Calculated properties

| crystal | system | theory | remark | result |
|---|---|---|---|---|
| beta-silicon nitride | manganese interstitial migration, path: the lowest for long-range travel along one line, charge 0 | DFT-HSE06 | the supercell may bias an open shell's anisotropy; not checked against measurements | strain derivative of the migration barrier for biaxial strain in the (001) plane (tensile positive) -70 meV/%; (∂Em/∂ε)_min over orientations, uniaxial stress along [100], tension positive -59 meV/%; max. dE_m/dε over orientations (uniaxial stress ∥ [100], tensile ε > 0) 1 meV/% |
| inward diffusion of O at the Si-terminated C54-TiSi2(111) surface | axes a < b < c, the most weakly bound atom of an adsorbed layer of 10.3 O atoms/nm² (7 per cell), with the others left on the surface, from its most stable site up to 2.15 Å deep to that 2.15 to 4.3 Å deep | rev-vdW-DF2 | not checked against measurements; the clean surface is partly reconstructed; metastable, as a structure with another adatom moved lies lower | Ea (overall, without ZPE) 1.88 eV |
| gaseous MnBr2⁺ | quintet, cation of: manganese dibromide | ωB97X-D3(BJ) | - | Mn Hirshfeld charge 0.79 e; Hirshfeld charge q(Br) per atom 0.11 e; Mn Hirshfeld spin population 4.62; Hirshfeld spin population per Br atom -0.31 |
| splitting of the silicon–bromine bond of SiH2(SiH3)–Br (a cluster mimicking silicon etched with a halogen) by HF2⁻ in water | 3 extra explicit H2O, [etchant] = 1 M, associative pathway | PBE0-D3(BJ)/SMD//B3LYP-D4 | this method missed its lab check | relative Gibbs energy of the pre-reactive complex (25 °C, separated reactants as zero) 33.9 kJ/mol; Gibbs free energy of the intermediate (adduct) relative to the separated reactants at 25 °C -20.2 kJ/mol; Gibbs energy of the second transition state relative to the separated reactants (Si-O forms and Si-Br breaks, 25 °C) 5.2 kJ/mol; Gibbs free energy of the product complex relative to the separated reactants at 25 °C -34.0 kJ/mol |
| ZnEt2 adsorbed on 4H-SiC(0001), with one OH on each top Si atom | coverage 0.56 per nm², intact | HSE06-D3//r²SCAN+rVV10 | not checked against measurements; an idealized termination | adsorption energy (negative if bound) -0.51 eV |
| mono-H-terminated Si(100)-(2×1) (one H bonded to each dimer atom) | etch step (*Si)2(*SiH)SiH + H2O(g) + H2O(g) → (*Si)2(*SiH)Si(OH) + H2(g) + H2O(g) (H2O replacing H, with a second H2O as the proton's relay), A = 1.18 nm² per surface cell | transition-state theory on rev-vdW-DF2//r²SCAN+rVV10 | r2SCAN+rVV10 missed its lab check on barriers | log10(k/s⁻¹) from the adsorbed state at 25 °C -6.8; log10(k/s⁻¹) from the adsorbed state at 250 °C 0.4; log10(k/s⁻¹) from the adsorbed state at 600 °C 4.1 |
| interstitial H in amorphous InGaZnO4 (cooled at 3 K/ps) | mean over O sites bonded to 1 In + 2 Ga + 1 Zn | DFT-r2SCAN | a learned potential made the glass; not checked against measurements | site energy relative to the O-site mean in charge state +1 0.06 eV |
| dried amorphous SiO2 surface exposing strained Si sites (free OH density 1.4 nm⁻²) | reaction [C6H5N]H* + MoO2Cl2 → [C6H5N]MoO2Cl* + HCl at a full inhibitor layer of aniline (bound by aniline → C6H6N* + H*; 1.4 per nm²), in-plane cell area 1.45 nm², pressure of the gas 10 Pa | transition-state theory on HSE06-D3(BJ)//r²SCAN+rVV10 | not checked against measurements; one patch of a glass that a learned potential made; the slab has a lower form; with estimated vibrations | Arrhenius activation energy of the reaction from the adsorbed state at 400 °C 1.26 eV; log10 of the first-order rate constant for reaction of the adsorbed species, in s⁻¹, at 400 °C 3.8; common logarithm of the rate coefficient for the reverse process (per second) at 400 °C 8.8; log10 of the probability of reaction per gas-surface collision at 400 °C -9.0 |